Compound & Symmetry & System & Method & Remark & Result \\
\hline
2H-VS2 & - & ultrathin sheet, layer count 2 & rev-vdW-DF2 & - & average DOS within approximately ±0.2 eV of the Fermi level 0.495 states/eV per atom; spin polarization near the Fermi level -26.64 %; maximum atom-resolved spin moment 0.762 μ_B \\
BaZn2AsSb (1 0 0) & P4/nmm & 4.8 Å thick layer & r2SCAN & - & average nearest-neighbor distance 2.750 Å; film thickness measured between the outermost atomic centers 2.795 Å; minimum nearest-neighbour distance 2.563 Å \\
La2CuSn6 (0 1 0) & Amm2 & 6.7 Å thick layer & HSE06 & - & work function 4.01 eV \\
Pd4AuSn (1 0 0) & C2/m & 12.5 Å thick layer & LDA & - & work function 4.76 eV \\
Cu2ZrTe3 (0 0 1) & C2/m & 21.4 Å thick layer & BEEF-vdW & doubtful: it includes the strain energy of another functional's geometry & surface energy σ 0.35 J/m2 \\
BaHfV2O8 & P-3m1 & W incorporated on the vanadium sublattice, 1 out of 6 & MS0 & doubtful: it includes the strain energy of another functional's geometry & substitutional energy 2.51 eV \\
LaYSc2Cu4O8 & C2/m & - & r2SCAN & doubtful & conduction-band effective mass 0.98 mₑ \\
Hf2NbAl & Cmcm & neutral H in an interstitial position, 32 atoms per supercell & HSE06 & - & average DOS within approximately ±0.4 eV of the Fermi level 0.670 states/eV per atom \\
Co2PtPd & P4/nmm & - & GAM & - & calculated band-gap energy 0.00 eV \\
NbW3Se5Te3 & P3m1 & neutral W interstitial, 36 atoms per supercell & r2SCAN+rVV10 & - & maximum displacement of a host atom from its unrelaxed position 1.579 Å \\
RbNbS3 & Cm & I incorporated on the S sublattice (site 3 of 4), 1 out of 18 & HSE06 & - & substitutional energy 0.44 eV \\
Pd6Cu2B & Fm-3m & - & r2SCAN & doubtful & average DOS within approximately ±0.4 eV of the Fermi level 0.531 states/eV per atom \\
Ba2ScP2 & C2/c & Se substituting for P, 1 in 12 & MS0 & doubtful: it includes the strain energy of another functional's geometry & substitutional energy -0.39 eV \\
Zr2Se & P63/mmc & S substituting for Se, 1 in 8 & r2SCAN+D3(BJ)-ATM & - & substitutional energy -0.66 eV \\
CoNi2Cu & I-4m2 & neutral Cu-on-Ni antisite defect (site 1 of 2), 36-atom cell, chemical potentials of the pure elements & PBEsol & - & ΔEf 0.18 eV \\
Au2Sb (11-20) & P63/mmc & 4.2 Å thick layer & MS-PBEl & doubtful: it includes the strain energy of another functional's geometry & surface energy σ 0.39 J/m2 \\
PtPd8Sn2 & Immm & (001) surface, 11.8 Å film & HISS & - & average DOS within approximately ±0.2 eV of the Fermi level 0.283 states/eV per atom \\
CaSc2Zr3N6 & P-1 & neutral Zr vacancy (site 1 of 2), 36-atom cell, from the pure elements & r2SCAN & - & ΔEf 5.60 eV \\
WRhPtNi & I-4m2 & Cu incorporated on the Pt sublattice, 1 out of 8 & AM05 & doubtful: it includes the strain energy of another functional's geometry & substitutional energy 1.08 eV \\
ordered In0.8Ga0.2P0.2Sb0.8 & Cm & neutral Sb vacancy defect (site 4 of 4), 30-atom cell, chemical potentials of the pure elements & WC & doubtful: it includes the strain energy of another functional's geometry & ΔEf 2.42 eV \\
ordered W0.5Mo0.5S0.5Se1.5 & R3m & F incorporated on the S sublattice, 1 out of 4 & r2SCAN+D3(BJ) & doubtful & calculated maximum bandgap in the neighbourhood of the Fermi energy 0.448 eV \\
La2Rh3Ge & R-3m & neutral Rh vacancy defect, 24 atoms per supercell & HSE06 & - & average DOS within approximately ±0.4 eV of the Fermi level 0.432 states/eV per atom \\
Pt2PdSe6 & P-31m & ultrathin sheet, 1 monolayer & HSE06+BSE & - & binding energy Eb of the lowest-energy direct exciton 0.530 eV; first bright exciton energy EX 1.353 eV \\
LiVF4 & Cmmm & - & SevenNet-l3i5 (machine-learned potential) & - & lowest zone-center optical phonon frequency (negative if imaginary) 69.35 1/cm \\